amorphous In-Ga-Zn oxide (In:Ga:Zn = 1:2:1), In atom (neighbours O at 2.07, 2.09, 2.12 and 2.23 Å; nearest metal Ga at 2.87 Å; 1.93 Å from the defect) at an O vacancy (charge +1; the missing O was bonded to 1 In, 2 Ga and 1 Zn; nearest metals Ga at 1.8 Å, In at 1.9 Å, Ga at 2.1 Å, Zn at 2.5 Å and Zn at 3.5 Å)
functional: HSE06 on r²SCAN geometries
remark: not checked against measurements; a learned potential made the glass; this method's Ga and In couplings were 30 to 70% too small in two measured radicals; the isotropic part lacks core polarization; this form is never the stable one in HSE06
isotropic hyperfine parameter a for In-115: 1259 MHz
¹¹⁵In hyperfine coupling tensor principal component (smallest in magnitude): 1174 MHz
principal ¹¹⁵In hyperfine coupling constant of intermediate magnitude: 1180 MHz
strongest principal hyperfine coupling to the indium-115 nucleus: 1424 MHz

amorphous GaZnO_x (Ga/Zn = 1/1), Ga atom (neighbours O at 1.82, 1.83, 1.84 and 1.88 Å; H at 2.08 Å; nearest metal Zn at 2.87 Å; 2.0 Å from the defect) at an O vacancy holding two H (charge +1; as two H on metals; the missing O was bonded to 2 Ga and 1 Zn; nearest metals Ga at 2.0 Å, Zn at 2.0 Å, Ga at 2.4 Å, Zn at 3.1 Å and Ga at 3.2 Å)
functional: LAK on r²SCAN geometries
remark: a learned potential made the glass; the structure isn't a minimum in HSE06; this form is never the stable one in HSE06
spin-up minus spin-down s-electron count in the atomic PAW sphere: -0.003 electrons
p spin population ρ_p inside the atom's PAW sphere: 0.001 electrons
d-projected spin population within the atomic PAW sphere: 0.011 electrons

exchange reaction Co(CH2CHCH2)(CO)3(g) + AlH3(g) → CoH(CO)3(g) + AlH2(CH2CHCH2)(g)
functional: r²SCAN-D4//ωB97X-D3(BJ)
remark: not checked against measurements
activation enthalpy at 298 K relative to the separated reactants on the singlet surface: 64.5 kJ/mol

β-Si3N4(0001) slab carrying 6.0 OH and 6.0 NH surface groups per nm², reaction Ru(cymene)(chd) → Ru(cymene)* + chd (Ru(cymene)(chd) = (1,3-cyclohexadiene)(p-cymene)ruthenium), 1.50 nm² supercell
functional: rev-vdW-DF2//r²SCAN+rVV10
remark: r2SCAN+rVV10 missed its lab check on barriers; a lower path may exist; from a constrained structure, not a true saddle; the slab has a lower form
reaction barrier from the adsorbed state: 3.33 eV
ΔE_TS (vs. separated reactants): 2.62 eV

w-Al0.75Sc0.25N with 6.25% O on the anion sublattice and 2.08% compensating vacancies on the cation sublattice, (0001) growth plane, -2% biaxial strain, disorder represented by a single quasi-random Al35Sc12N45O3 supercell
functional: PBEsol
remark: not checked against measurements
longitudinal sound velocity v_33^D: 9.44 km/s

scandium trialuminide (Al3Sc) [Pm-3m], Ir substitutional on Sc (IrSc)
functional: RPBE on r²SCAN geometries
remark: not checked against measurements
heat of solution of iridium (references: bulk Ir and bulk Sc): 1.13 eV

amorphous In-Ga oxide (In:Ga = 3:1), In atom (bonded to 5 O; 2.70 Å from the defect) at interstitial H (charge -1; as a hydroxyl; nearest metals In at 2.7 Å, In at 2.7 Å, In at 2.7 Å, Ga at 2.8 Å and In at 3.2 Å)
functional: r²SCAN
remark: such values missed their lab check, which had only other elements; a learned potential made the glass; metals trap two of the electrons, and in HSE06 such forms are almost never as stable as charge +1; includes a lasting rearrangement of the glass
C_Q(¹¹⁵In): 131 MHz
quadrupolar asymmetry: 0.71

neutral Li atom interacting with a neutral Ba atom in vacuum, most stable electronic state found, plus sign indicates excess positive charge on the Ba side
functional: scalar-relativistic r²SCAN
dipole moment at a separation of 2.4 Å: 3.47 D
dipole moment at a separation of 2.6 Å: 1.09 D
dipole moment at a separation of 2.8 Å: 0.99 D
dipole moment at a separation of 3 Å: 0.92 D

zero-bias MIM junction of FE Hf0.5Zr0.5O2(111) (Pca2_1) with Ru(0001) on both sides, 6 cation planes thick, ordered alloy, hcp Ru strained to fit the film, abrupt single-domain model, polarization counted from cubic fluorite, with 1/2 N added for each outermost cation at its top interface, at the top electrode
functional: PBEsol with a finer k-mesh on r²SCAN+rVV10 geometries
remark: the same calculation in r2SCAN+rVV10 missed its lab check; includes any change in the interface's bonding
electron barrier change ΔΦ_n upon polarization switching (away from the electrode minus toward it): -0.07 eV

cobalt aluminide (CoAl) [Pm-3m], free-standing (110) nanofilm (thickness 1.2 nm), slab of 6 atomic layers, ordered F adlayer (8.9 atoms/nm²) on the top surface, 300 K, transport along [001]
functional: PBEsol
remark: not checked against measurements
width-normalized ballistic conductance: 9.15 G₀/nm
Sharvin conductance per unit cross section G_Sh/A: 0.592 ×10¹⁵ S/m²
ratio of ballistic conductance per cross-sectional area to that of the bulk: 1.22
relative conductivity σ/σ_bulk (constant-τ approximation, same τ for both): 0.780
ballistic conductance normalized to the clean-film value in the same crystallographic direction: 0.883

a-Si2N2O, one H2O molecule, most favorable site in one cell, center to nearest glass atom 2.23 Å before insertion, shortest contact after insertion 1.69 Å for H–N
functional: PBE0-D3(BJ) on r²SCAN+rVV10 geometries
remark: not checked against measurements; a learned potential made the glass; for the intact gas, which may also react with the glass
insertion energy (from the gas phase, negative when bound): -0.70 eV

Sn single atom on defective free-standing 1H-MoS2 monolayer with one missing Mo atom, at the global energy minimum
functional: r²SCAN+rVV10
remark: the spin state depends on the k-mesh
atomic moment of tin by Hirshfeld analysis: 0.07 μ_B
total spin moment M_tot: 2 μ_B

clean (110) surface of tungsten, surface W atom (bonded to 10 W, and to F of the adsorbate; level with the adsorbate-free surface's top heavy atom; one of 4 alike) beside the adsorbed product of the step MoF6 → MoF5* + F*, at a coverage of 0.88/nm²
functional: r²SCAN ΔSCF on r²SCAN+rVV10 geometries
remark: its lab check passed, but had no case like this; the product may have lower forms
W 4f7/2 core-level binding energy (CLBE, Fermi-level reference, aligned to one measured peak): 31.42 eV
W 4f7/2 binding energy shift relative to the substrate peak: 0.03 eV
initial-state part of BE(W 4f7/2) − BE(substrate W 4f7/2): 0.22 eV
core-hole screening contribution to the W 4f7/2 BE shift relative to the substrate signal: -0.19 eV

gaseous TeI2⁺, doublet, cation of: tellurium diiodide
functional: ωB97X-D3(BJ)
vibrational wavenumber in the harmonic approximation (mode 1 out of 3, lowest first): 72 1/cm
vibrational wavenumber in the harmonic approximation (mode 2 out of 3, lowest first): 251 1/cm
vibrational wavenumber in the harmonic approximation (mode 3 out of 3, lowest first): 258 1/cm

gallium arsenide (GaAs) [F-43m], 1/2[1-10](111) slip, shuffle-type slip, 10×10²⁰ e⁻/cm³ of free carriers
functional: HSE06 on r²SCAN geometries
remark: not checked against measurements; the cell has little or no gap
unstable stacking fault energy γ_usf with in-plane relaxation also allowed: 870 mJ/m²

a-HfO2 with a surface OH coverage of 6.7 per nm², reaction BuSH → SBu* + H* (by S-H scission; BuSH = butanethiol), 1.19 nm² supercell
functional: r²SCAN+rVV10
remark: not checked against measurements; one patch of a glass that a learned potential made; the product is barely a minimum
reaction energy from the separated reactants to the adsorbed products: -0.85 eV

neutral O atom interacting with a neutral Ru atom in vacuum, lowest potential curve found, separated-atom asymptote set to zero
functional: scalar-relativistic Hartree-Fock
remark: not checked against measurements
V(r = 0.45 Å): 960.1 eV
V(r = 0.5 Å): 712.5 eV
V(r = 0.6 Å): 389.3 eV
V(r = 0.7 Å): 210.2 eV
V(r = 0.8 Å): 115.3 eV
V(r = 0.9 Å): 64.44 eV

aqueous [Sb(C6H4O2)(OH)(H2O)], seesaw, singlet, ligand bound by 2 phenolic O; ligand, in any protonation state: catecholate
functional: B3LYP-D4/C-PCM with no outer waters
shortest bond length from Sb to the ligand's phenolic O: 2.059 Å
longest bond length from Sb to the ligand's phenolic O: 2.083 Å
Sb–O distance to the hydroxido ligand: 2.018 Å
d(Sb–OH2): 2.557 Å

(111) surface of iridium carrying 1.0 Cl per nm² on the terrace, etch step *IrCl2 + *Cl → IrCl3(g) (the Ir is an adatom, and takes Cl from the terrace), 1.02 nm² surface cell
functional: rev-vdW-DF2//r²SCAN+rVV10
remark: not checked against measurements; other bonds change too; the initial surface has a lower form; the open-shell product is less sure
ΔE_rxn (to separated products): 4.37 eV

a-In–Ga–Zn–O with cation ratio In:Ga:Zn = 10:1:1, O atom (neighbours In at 2.09 Å (which has 5 O), In at 2.15 Å (5 O), In at 2.31 Å (5 O), In at 2.51 Å (5 O); 2.47 Å from the defect) at an O vacancy (charge +2; the missing O was bonded to 4 In; nearest metals In at 2.2 Å, In at 2.5 Å, In at 2.6 Å, In at 2.6 Å and In at 3.7 Å)
functional: LAK with a full core hole on r²SCAN geometries
remark: such values missed their lab check; a learned potential made the glass
ΔE_onset (O K-edge XAS, relative to the same atom without the defect): -0.27 eV
E_centroid(with defect) − E_centroid(without defect) for the same atom's O K-edge absorption: -0.19 eV

transformation of surface-bound MoO(NH2)(OH) into surface-bound MoO(H2O)(NH) on the Mo/N-terminated (001) facet of β-phase Mo2N
functional: RPBE//rev-vdW-DF2
remark: this method puts whole depositions too far uphill
ΔE of reaction with adsorbates at infinite separation: 0.53 eV

aqueous cleavage of the Si-Si bond of SiH(OH)-SiH2 in the ring SiH(OH)(SiH2)3 (a cluster model of amorphous silicon) by water, in neat water with 3 additional explicit waters, direct route without adduct formation
functional: ωB97M-V/SMD//B3LYP-D4
remark: this method missed its lab check
ΔG_RC relative to isolated reactants (T = 25 °C): 16.9 kJ/mol
Gibbs free energy of TS1 (Si–O formation, Si–Si cleavage and H transfer) relative to the separated reactants at 25 °C: 63.0 kJ/mol
G_rel of the intermediate after bond scission and attachment of a new group to the center (25 °C, reference: separated reactants): 25.5 kJ/mol
relative Gibbs energy of TS2 (2 H transfers, 25 °C, separated reactants = 0): 27.1 kJ/mol
Gibbs free energy of the product complex relative to the separated reactants at 25 °C: -127.8 kJ/mol

a-In–Ga–Zn–O with cation ratio In:Ga:Zn = 3:1:2, Zn atom (neighbours O at 1.99, 2.06, 2.09 and 2.44 Å; H at 1.71 Å; nearest metal Zn at 2.85 Å; 1.71 Å from the defect) at interstitial H (charge -1; as H on metal; nearest metals Zn at 1.7 Å, In at 1.9 Å, In at 2.8 Å, Zn at 3.0 Å and Zn at 3.2 Å)
functional: r²SCAN
remark: such values missed their lab check; a learned potential made the glass; usually not the lowest form at this charge; includes a lasting rearrangement of the glass
C_Q(⁶⁷Zn): -13.3 MHz
quadrupolar asymmetry: 0.10

reaction of TiF4 with H2O2 to form Ti(OOH)F3 and HF in the gas phase
functional: r²SCAN-D4//ωB97X-D3(BJ)
remark: the same calculation in ωB97M-V missed its lab check on activation energies; the saddle lies below the separated products
activation enthalpy at 298 K relative to the separated reactants on the singlet surface: 5.0 kJ/mol

OSiO adsorbed on Al-terminated Al3Ta(110)
functional: rev-vdW-DF2
adsorbate net charge from Bader charge analysis: -1.86 e
adsorption-induced work function change at a coverage of one adsorbate per 1.4 nm²: 0.41 eV
highest harmonic vibrational frequency of the adsorbate: 933 1/cm

reaction Ti(N(CH3)2)2(NH)* → Ti(N(CH3)2)2* + NH* on N/Ti-terminated TiN(100)
functional: rev-vdW-DF2
remark: this method puts whole depositions too far uphill
ΔE of reaction with adsorbates at infinite separation: 2.02 eV

Pt(001)/P4mm-PbTiO3(001)/Pt(001) junction in short circuit, 17 cation planes thick, ending in TiO2, fcc Pt strained to fit the film, abrupt single-domain model
functional: PBEsol with a finer k-mesh on r²SCAN+rVV10 geometries
remark: the same calculation in r2SCAN+rVV10 missed its lab check; a band edge may be pinned at the Fermi level; includes any change in the interface's bonding
electron barrier change ΔΦ_n upon polarization switching (away from the electrode minus toward it): 0.50 eV

HMe-amd adsorbed on Al/Rh-terminated RhAl(110), HMe-amd: N,N'-dimethylacetamidine
functional: detailed balance with unit sticking on optB88-vdW//rev-vdW-DF2
remark: the same calculation in rev-vdW-DF2 missed its lab check on binding energies
log10 of the thermal desorption rate constant k_des in s⁻¹ at 200 °C: 5.4
log10 of the thermal desorption rate constant k_des in s⁻¹ at 300 °C: 7.9
log10 of the thermal desorption rate constant k_des in s⁻¹ at 400 °C: 9.7

Si(100)-(2×1), with one H on each dimer atom, reaction MoOF4 → MoOF4* (in which the surface's Si-H bond parts), 1.18 nm² cell, gas at 10 Pa
functional: transition-state theory on rev-vdW-DF2//r²SCAN+rVV10
remark: this method missed its lab check on sticking probabilities; a higher saddle may lie on the way; a spin crossing wasn't calculated; an electron probably moves on adsorption; its electronic state is in doubt; other bonds change too; the path was followed in a higher electronic state; with estimated vibrations
common logarithm of the net per-site reaction rate in s⁻¹ at 150 °C, competition from other reactions ignored: -10.7
common logarithm of the net per-site reaction rate in s⁻¹ at 250 °C, competition from other reactions ignored: -8.7
common logarithm of the net per-site reaction rate in s⁻¹ at 350 °C, competition from other reactions ignored: -8.6
common logarithm of the net per-site reaction rate in s⁻¹ at 450 °C, competition from other reactions ignored: -9.1

fluorinated monoclinic ZrO2(001), with 7.5 bridging F per nm², after adsorbing 5.6 HF per nm², 1.07 nm² cell
functional: r²SCAN+rVV10
remark: a rebuilt layer, which a real surface needn't reach
change in the vacuum level from the unmodified surface, with potentials aligned deep in the slab: -0.05 eV

the aqueous conversion of [Sn(NO3)(H2O)3]⁺ (seesaw, singlet, ligand bound by 1 O) to [Sn(NO3)(H2O)4]⁺ (square pyramidal, singlet, ligand bound by 1 O), balanced by liquid water; ligand, in any protonation state: nitrate
functional: ωB97M-V/SMD//B3LYP-D4 with 12 explicit outer waters and a learned potential's vibrations
remark: not checked against measurements; unsure by about 10 kJ/mol
standard ΔG at 25 °C: 11.0 kJ/mol

gaseous YCl2I, name: dichloroiodoyttrium
functional: PBE0-D3(BJ)//ωB97X-D3(BJ)
remark: not checked against measurements; probably a little low, as the bonds to iodine come out too short
EA (vertical): 1.53 eV
vertical detachment energy (VDE) of the anion: 1.77 eV